Formula	System	Method	Remark	Harmonic vibrational wavenumber ν̃ [cm^-1]
hydroxylated (101) face of α-cristobalite SiO2 with 4.9 OH nm⁻² present as single silanols	band of the O-H stretch of weakly hydrogen-bonded OH bonded to Si (the higher in wavenumber of 2 such; one mode per cell) at the reacting site after the step O-H* + MoCl5 → O-MoCl4* + HCl, cell covering 1.6 square nanometres	PBEsol	such values missed their lab check in r2SCAN+rVV10; the product may have lower forms	3594